Q: What does rev-vdW-DF2 give for the band of the Si-O stretch of O bonded to Hf and Si (mixed with the Hf-O stretch of O bonded to Hf and Si; one mode per cell) at the reacting site before the step O-HfCl3* + O → O-HfOCl2* + Cl (earlier: HfCl4 binds at O-H and loses Cl as HCl) on hydroxylated α-cristobalite SiO$_{2}$(101) (single silanols, 4.9 OH/nm²) (cell area 1.6 nm²) (remark: such values missed their lab check in r2SCAN+rVV10)?
A: The ν̃_harm is 998 cm^-1.